Compound; Space group; Case; Method; Remark; Result
half-Heusler MgPtSb; -; -; RPBE; not checked against measurements; "dimensionless electron–phonon coupling λ_el-ph 0.462; λ_tr 0.448; logarithmic mean phonon energy, ω_log 10.4 meV"
β-silicon nitride; -; Ge_Si–O_N complex, charge 0, spin 1/2, on the N site with 3 Si at a mean 1.73 Å, about Cs symmetry, nucleus: Si with 4 N at 1.71 to 1.74 Å, 2.9 Å from the atom with the most spin, mean of 2 alike; PBEsol on HSE06 geometries; "this charge is never the stable one; the isotropic part lacks core polarization"; "isotropic part of the ²⁹Si hyperfine tensor 4.17 MHz; ²⁹Si anisotropic hyperfine parameter b (with A∥ = a + 2b) -0.44 MHz"
diamond-cubic germanium; Fd-3m; P_i, dopant-favourable growth limit, μ_P − μ_P(elemental) = -0.05 eV; r²SCAN with HSE06 band edges; "an unsure finite-size correction; a lower state may be missing; not checked against measurements"; "E_f(q = +1, E_F = E_VBM) 3.20 eV; E_f(q = 0, E_F = E_VBM) 3.57 eV; E_f(q = -1, E_F = E_VBM) 4.13 eV; E_f(q = -3, E_F = E_VBM) 6.26 eV; defect formation energy at mid-gap 3.57 eV"
Ga_Co in FM Co(0001) (site depth 4.0 Å); -; -; RPBE on rescaled rev-vdW-DF2 geometries; the same calculation in rev-vdW-DF2 missed its lab check on pure metals; substitutional formation energy E_f (μ_Ga from gaseous GaH3 minus 3/2 H2, μ_Co from ferromagnetic solid Co) -1.41 eV
bare (100) face of TiN; -; "tricarbonyl(1,3-cyclohexadiene)ruthenium adsorbed on a full inhibitor layer of acetylacetone (enol) (bound by Hacac → C5H7O2* + ½ H2; 3.4 per nm²), less one molecule per cell,, 1.78 nm² supercell, gas pressure 10 Pa"; transition-state theory on rev-vdW-DF2//r²SCAN+rVV10; "not checked against measurements; its electronic state is in doubt; with estimated vibrations"; log10 of the fractional coverage of physisorbed or chemisorbed intact molecules in equilibrium with the gas at 250 °C, not counting reactions -11.4
SiH2Cl2* on ScSi(010) (Sc/Si termination, cell with c < a < b); -; -; detailed balance with unit sticking on optB88-vdW//rev-vdW-DF2; "the same calculation in rev-vdW-DF2 missed its lab check on binding energies; some starts fell apart, so it may be short-lived"; "log10 k_des(200 °C) in s⁻¹ -9.8; log10 k_des(300 °C) in s⁻¹ -5.4; log10 k_des(400 °C) in s⁻¹ -2.3"
amorphous oxide of In and Zn in the atomic ratio 2:1; -; O atom (bonded to 3 In and 1 Zn at 1.90 to 2.28 Å), non-defective cell, melt-quench realization 2; LAK on r²SCAN geometries; "such values missed their lab check; a learned potential made the glass"; C_Q (e²qQ/h) of ¹⁷O -0.83 MHz
Ir(111), with a quarter layer of O in fcc hollows (2×2); -; "C atom (bonded to H and 2 C, and to Ir of the surface; C-C 1.42 to 1.51 Å, C-surface Ir 2.17 Å; one of 3 alike) of intact adsorbed benzene, coverage 0.98 per nm²"; r²SCAN ΔSCF on r²SCAN+rVV10 geometries; "not checked against measurements; a bond of the surface opens"; "core-level C 1s binding-energy shift (relative to C bonded to H and 2 C in gaseous C6H6, after adding the adsorbate-free surface's work function) -0.76 eV; initial-state part of the C 1s shift (relative to C bonded to H and 2 C in gaseous C6H6, after adding the adsorbate-free surface's work function) 2.07 eV; final-state (screening) part of the C 1s shift (relative to C bonded to H and 2 C in gaseous C6H6, after adding the adsorbate-free surface's work function) -2.83 eV"
the gas-phase reaction SnMe2F2 → SnMeF2 + Me; -; -; a collision-limit estimate on ωB97M-V//PBE0-D3(BJ); not checked against measurements; "log10 of the upper-bound first-order rate constant (s⁻¹) in the high-pressure limit at 200 °C -13.5; log10 of the upper-bound first-order rate constant (s⁻¹) in the high-pressure limit at 300 °C -7.9; log10 of the upper-bound first-order rate constant (s⁻¹) in the high-pressure limit at 400 °C -3.9"
amorphous indium gallium zinc oxide with an atomic ratio of In:Ga:Zn = 5:1:3; -; "In atom (bonded to 5 O; 3.04 Å from the defect) at an O vacancy holding two H (charge +2; as one H on metal and a hydroxyl; the missing O was bonded to 3 In and 1 Zn; nearest metals In at 2.1 Å, In at 2.1 Å, In at 2.6 Å, Zn at 2.7 Å and In at 3.6 Å)"; r2SCAN meta-GGA; "such values missed their lab check, which had only other elements; a learned potential made the glass; includes a lasting rearrangement of the glass"; "¹¹⁵In quadrupolar coupling constant C_Q -280 MHz; electric-field-gradient (EFG) asymmetry η 0.55"
thermal ALD of Mo on Mo(110) from MoI4, then NH3; -; doses: 10 Pa for 2 s then 100 Pa for 10 s, with 5 s purges; a mean-field microkinetic model on RPBE//rev-vdW-DF2 (worse than guessing on published processes); "this model missed its lab check; no growth of Mo; that may be false, as this functional puts deposition too far uphill"; net Mo loading per cycle at T = 100 °C 0.0054 atoms/nm²
clean amorphous InGaZnO4; -; "O atom (in CHO2; bonded to C, and to In of the surface) of reacted HCOOH (split into CHO2 (on In and Zn) and H (on O)), θ = 0.86 nm⁻²"; PBEsol ΔSCF on r²SCAN+rVV10 geometries; "not checked against measurements; one small patch, and a learned potential made the glass; other products may be lower"; O 1s binding energy shift relative to O bonded to C in gas-phase HCOOH -0.81 eV
4H-silicon carbide; -; H_i, 4H, q = -1, without phonon-carrier scattering, isotropic average; PBEsol (partly with r²SCAN force constants) + T-matrix and Boltzmann transport; "the same calculation in r2SCAN missed its lab check on dopants that give free carriers; the defect's scattering is probably a little low"; "critical defect concentration for a 10% drop in κ_L at 300 K 1.3e+19 per cm³; critical defect concentration for a 50% drop in κ_L at 300 K 2.5e+20 per cm³"
Ru (0001), bare; -; inhibitor layer of C6H6 (bound by C6H6 → C6H6*), in-plane cell area 1.57 nm²; optB88-vdW//r²SCAN+rVV10; r2SCAN+rVV10 missed its lab check on layers' densities and losses; full-layer coverage, until sites run out or further molecules gain over 1.2 eV less than the first 2.5 molecules per nm²
the gas-phase dissociation CH2Cl → CH2 + Cl; -; -; ωB97M-V//ωB97X-D3(BJ); not checked against measurements; D_0 4.10 eV
an O vacancy near the interface of amorphous ZrO2 on amorphous Al2O3; -; 5.4 Å into the amorphous ZrO2 from interface 1, at a site bonded to 3 Zr; r2SCAN meta-GGA; "one site in one model; a metastable level in HSE06; the glass itself may hold the carrier; a lower structure may be missing; the same calculation in HSE06 missed its lab check"; thermodynamic charge-state transition energy (+2/+1) measured from the valence band top of amorphous ZrO2 3.33 eV
interstitial Li atom in hydrogenated amorphous silicon containing 10 at.% hydrogen; -; total charge +1, sample mean over the set of cells; HSE06 on r²SCAN geometries; "not checked against measurements; a learned potential made the glass; a saddle is unconfirmed"; migration barrier over 10 Å from the lowest-energy site 0.77 eV
pristine (001) facet of C54-type TiSi2; -; C atom (bonded to 2 H, C and S) of intact adsorbed EtSH, θ = 0.64 nm⁻²; r²SCAN ΔSCF on r²SCAN+rVV10 geometries; "not checked against measurements; the thin slab distorts; the surface is metastable, as it has a lower form"; "core-level C 1s binding-energy shift (relative to C bonded to 2 H, C and S in gaseous EtSH, after adding the adsorbate-free surface's work function) -2.01 eV; initial-state part of the C 1s shift (relative to C bonded to 2 H, C and S in gaseous EtSH, after adding the adsorbate-free surface's work function) 0.66 eV; final-state (screening) part of the C 1s shift (relative to C bonded to 2 H, C and S in gaseous EtSH, after adding the adsorbate-free surface's work function) -2.67 eV"
the gas-phase dissociative ionization e⁻ + NbO2Br → NbO2⁺ + Br + 2 e⁻; -; -; B2GP-PLYP-D3(BJ)//ωB97X-D3(BJ); not checked against measurements; minimum energy thermochemically required for the reaction at 0 K 11.84 eV
GeOsZr; P-62m; relaxed using the r2SCAN functional; PBEsol + Boltzmann transport with a constant mean free path; "the same calculation in r2SCAN missed its lab check; a component's sign depends on the scattering that is assumed; so anisotropic that a polycrystal's value can lie far from the mean"; "ordinary R_H at 295 K (H ∥ a, low-field limit, negative if electron-like) -1.69 ×10⁻¹⁰ m³/C; ordinary part of the weak-field Hall coefficient at 295 K for H//c (R_H < 0 if electron-like) -17.2 ×10⁻¹⁰ m³/C; 295 K ordinary Hall coeff. (low field, avg. over directions, − for electrons, + for holes) -6.85 ×10⁻¹⁰ m³/C"
free pair of neutral copper and xenon atoms; -; most stable electronic state found within the spin-unrestricted approach; scalar-relativistic r²SCAN; -; "N↑ − N↓ at 0.3 Å separation 1; N↑ − N↓ at 0.35 Å separation 1; N↑ − N↓ at 0.4 Å separation 1; N↑ − N↓ at 0.45 Å separation 3; N↑ − N↓ at 0.5 Å separation 3; N↑ − N↓ at 0.6 Å separation 1"
amorphous indium gallium zinc oxide with an atomic ratio of In:Ga:Zn = 1:1:4; -; Zn atom (bonded to 4 O at 1.91 to 2.13 Å), non-defective cell, melt-quench realization 4; HSE06 on r²SCAN geometries; "such values missed their lab check; a learned potential made the glass"; ⁶⁷Zn NQCC (C_Q) 23.8 MHz
amorphous In-Ga-Zn oxide (In:Ga:Zn = 5:1:6); -; Zn atom (bonded to 4 O at 1.92 to 2.08 Å), defect-free, quenched sample 2; HSE06 on r²SCAN geometries; "such values missed their lab check; a learned potential made the glass"; ⁶⁷Zn NQCC (C_Q) -23.5 MHz
Ca2Cu; Pnma; r2SCAN structure, axes b < a < c; DFT (PBEsol); without dispersion, so weakly bound layers or chains may lie too far apart; "areal ballistic conductance for transport normal to the (001) plane 0.346 ×10¹⁵ S/m²; areal ballistic conductance for transport normal to the (100) plane 0.327 ×10¹⁵ S/m²; areal ballistic conductance for transport normal to the (010) plane 0.349 ×10¹⁵ S/m²; areal ballistic conductance for transport normal to the (110) plane 0.356 ×10¹⁵ S/m²; areal ballistic conductance for transport normal to the (101) plane 0.320 ×10¹⁵ S/m²; areal ballistic conductance for transport normal to the (011) plane 0.367 ×10¹⁵ S/m²"
gas-phase reaction WOF4(OMe2) → WOF4 + Me2O; -; -; a collision-limit estimate on PBE0-D3(BJ); not checked against measurements; "log10 of the upper-bound first-order rate constant (s⁻¹) in the high-pressure limit at 200 °C 9.3; log10 of the upper-bound first-order rate constant (s⁻¹) in the high-pressure limit at 300 °C 10.7; log10 of the upper-bound first-order rate constant (s⁻¹) in the high-pressure limit at 400 °C 11.7"
F-terminated Si0.5Ge0.5(100)-(2×1) with one F per dimer atom; -; etch step (*Ge)(*GeF)(*Si)SiF + HF(g) → (*GeF)(*Si)SiF2 + *GeH (HF breaking the Si-Ge back bond), Si site with initial bond lengths Si–F 1.59 Å, Si–Si 2.35 Å, Si–Ge 2.39 and 2.47 Å, cleavage of the 2.39 Å bond, 1.22 nm² surface cell; transition-state theory on RPBE//r²SCAN+rVV10; "r2SCAN+rVV10 missed its lab check on barriers; one random arrangement of the alloy"; "log₁₀[r(1 Torr, 25 °C)/s⁻¹] for reaction from the gas phase (r per free site) -20.0; log₁₀[r(1 Torr, 250 °C)/s⁻¹] for reaction from the gas phase (r per free site) -10.1; log₁₀[r(1 Torr, 600 °C)/s⁻¹] for reaction from the gas phase (r per free site) -4.8"
cyclo[CH(O)CHCHCHCHCH]* decomposition to C6H6* and adsorbed atomic oxygen on the (111) surface of rhodium; -; -; RPBE//rev-vdW-DF2; -; activation energy from the adsorbed reactant 0.79 eV
quartz (silica); P3_221; H_i, minimum-energy configuration at every charge state; r2SCAN meta-GGA; not checked against measurements; "E(+1/-1) - E_VBM 4.20 eV; pressure coefficient of the energy separation from the VBM up to the (+1/-1) level 54 meV/GPa; pressure coefficient of the depth of the (+1/-1) charge transition level below the conduction band edge 39 meV/GPa"
AlN(10-10), with one NH2 on each top Al and one H on each top N; -; "reaction N-AlMeCl* + NH3 → N-AlCl(NH2)* + CH4 (co-reactant's ligand exchange; following N-H* + AlMe2Cl → N-AlMeCl* + CH4; the grafted Al is bonded to one N and one NH2 of the surface), 0.93 nm² cell"; r²SCAN+rVV10; this method missed its lab check on barriers; "E_a from the adsorbed state 1.60 eV; ΔE‡ measured from the infinitely separated reactants 1.15 eV; reverse barrier from the adsorbed products 2.46 eV; max(E_j − E_i) over all states i and later states j of the reaction path, including the desorbed state 1.60 eV"
*Al(CH3)2ClF → *Al(CH3)2Cl + *F on RuAl(100) (Al-terminated); -; -; harmonic transition-state theory on r²SCAN+rVV10//rev-vdW-DF2; the same calculation in rev-vdW-DF2 missed its lab check on barriers; "log10 k_f(200 °C) in s⁻¹ 5.4; log10 k_f(300 °C) in s⁻¹ 6.4; log10 k_f(400 °C) in s⁻¹ 7.1; log10 k_b (s⁻¹ per site, unit coverages) at 300 °C 9.7"
elementary step CH2C(CH2)NH* → CH2C(CH2)N* + H* on the Ni-terminated (100) surface of δ-Ni2Si (axes b < a < c); -; -; rev-vdW-DF2; -; "N–H distance in the transition state, breaking bond 1.52 Å; TS imaginary mode frequency with a frozen slab (absolute value) 1011 cm-1; total net Bader charge of the adsorbed species in the TS geometry -0.99 e; zero-point vibrational energy correction to the forward reaction barrier -0.17 eV"
gas-phase dissociation InMe(NEt2)⁻ → InMe + NEt2⁻; -; -; ωB97M-V//ωB97X-D3(BJ); not checked against measurements; dissociation energy at 0 K 1.97 eV